Task: estimate the DFT-r2SCAN result for sphalerite-structure AlN:(Ca,V) with 25 at.% Ca and 12.5 at.% V relative to all cations (fully relaxed Al$_{30}$Ca$_{12}$V$_{6}$N$_{48}$ supercell, one special quasi-random structure) (remark: not checked against measurements).
Answer: energy relative to the rock salt phase -200.0 meV per formula unit